PBEsol run on SnHg₂STe₂ (P3m1, No. 156) (remark: without LO-TO splitting) finished: top zone-centre optical mode = 205 cm^-1
r2SCAN+SOC run on MnS (Fm3̄m, No. 225) (remark: not the ground state) finished: net magnetic moment μ = 2.36 μ_B/atom
PBEsol run on V₂Fe₃Ni₄ (C2/m, No. 12) (remark: doubtful) finished: electronic density of states near the Fermi level (within about 0.2 eV) = 1.036 states/eV per atom, spin polarization ratio near the Fermi energy = -28.90 %, max. atomic spin moment m_s = 1.946 μ_B
r2SCAN run on Rb2CaSn2Se4 (C2/m) (remark: doubtful) finished: orientationally averaged effective hole mass (harmonic average) = 0.595 m0